Simulation summary

formula & space group & case & method & remark & result \\
\hline
TaRhNiZn & I-4m2 & - & BLYP & doubtful: the average over energy may be far from the value at the Fermi level itself, and can even change the other way & density of states N(E) averaged over approximately EF ± 0.2 eV 0.615 states/eV per atom; average vF 1.687 10⁵ m/s \\
δ-TiH2 & Fm-3m, no. 225 & uniaxial strain ∥ [110]: +1% & DFT-LDA & - & density of states N(E) averaged over approximately EF ± 0.2 eV 0.437 states/eV per atom; average vF 2.231 10⁵ m/s; elastic strain energy -1.671 meV per atom; uniaxial normal stress (compression negative) -1.671 GPa \\
Nb4Ta3Mo2 & P-3m1, no. 164 & in the Nb4W3Mo2 lattice & MS1 & doubtful & density of states N(E) averaged over approximately EF ± 0.2 eV 0.952 states/eV per atom \\
Co2NiCu4 & P1, no. 1 & - & BEEF-vdW & - & density of states N(E) averaged over approximately EF ± 0.2 eV 0.886 states/eV per atom; DOS spin polarization near EF -62.86 %; largest local magnetic moment (spin contribution) 1.612 μ_B \\
TiV5Cr2 & I4/mmm, no. 139 & in the TiV5W2 lattice & r2SCAN+rVV10 & doubtful & density of states N(E) averaged over approximately EF ± 0.2 eV 1.361 states/eV per atom; DOS spin polarization near EF 24.67 %; largest local magnetic moment (spin contribution) 2.204 μ_B \\
Y2Cr2C3 & C2/m, no. 12 & ε_biax = +1% in the (001) plane & HSE06 hybrid DFT & - & density of states N(E) averaged over approximately EF ± 0.2 eV 0.367 states/eV per atom; elastic strain energy 2.517 meV per atom; mean in-plane stress σ∥ (positive = tensile) 3.067 GPa \\
CePd2Zn3 & P6/mmm, no. 191 & - & MS1 & - & density of states N(E) averaged over approximately EF ± 0.2 eV 1.171 states/eV per atom; DOS spin polarization near EF 54.56 %; largest local magnetic moment (spin contribution) 0.813 μ_B \\
WFeCo4Al2 & R-3m, no. 166 & - & r2SCAN meta-GGA & doubtful: two programs disagree under PBEsol & density of states N(E) averaged over approximately EF ± 0.2 eV 0.307 states/eV per atom \\
Hf3Ta2N5 & C2/m, no. 12 & - & LAK & - & density of states N(E) averaged over approximately EF ± 0.2 eV 0.272 states/eV per atom \\
α-WC & - & - & r2SCAN meta-GGA & - & density of states N(E) averaged over approximately EF ± 0.2 eV 0.132 states/eV per atom; energy relative to the P4/nmm phase -456.5 meV per atom \\
TaW6Co & P4/mmm, no. 123 & - & BLYP & - & density of states N(E) averaged over approximately EF ± 0.2 eV 0.727 states/eV per atom; DOS spin polarization near EF -17.38 %; largest local magnetic moment (spin contribution) 1.198 μ_B \\
monoclinic PdSe2 & - & - & optPBE-vdW & - & density of states N(E) averaged over approximately EF ± 0.2 eV 0.195 states/eV per atom; G_Hill 25.83 GPa; E_Hill 65.83 GPa; energy relative to the 1T phase -0.61 meV per atom; Hill-averaged Poisson ratio 0.274; isotropic aggregate VP 3.488 km/s \\
PtSnMoS6 & P3m1, no. 156 & - & r2SCAN meta-GGA & - & density of states N(E) averaged over approximately EF ± 0.2 eV 0.172 states/eV per atom \\
Co3FeAl4 & P4/mmm, no. 123 & - & r2SCAN meta-GGA & - & density of states N(E) averaged over approximately EF ± 0.2 eV 0.390 states/eV per atom; DOS spin polarization near EF -43.15 %; largest local magnetic moment (spin contribution) 0.562 μ_B \\
NpTe & Fm-3m & - & OFR2 & - & density of states N(E) averaged over approximately EF ± 0.2 eV 2.442 states/eV per atom; average vF 1.231 10⁵ m/s; DOS spin polarization near EF 80.51 %; largest local magnetic moment (spin contribution) 4.103 μ_B \\
Ba2ZnSn & Imm2, no. 44 & - & r2SCAN+SOC & doubtful & density of states N(E) averaged over approximately EF ± 0.2 eV 0.729 states/eV per atom \\